{"compound": "Sr3Er2Ru12O36", "space_group": "P-3m1", "method": "r2SCAN meta-GGA", "remark": "4f moments left out", "largest atomic moment [μB]": 1.34, "magnetisation [T]": 0.00, "lead of parallel spins over the best other order [meV per magnetic atom]": -193}
{"compound": "Rb₂CuFeCl₆", "space_group": "No. 225", "method": "r2SCAN+U+rVV10", "largest atomic moment [μB]": 3.91, "magnetisation [T]": 0.00, "lead of parallel spins over the best other order [meV per magnetic atom]": -71}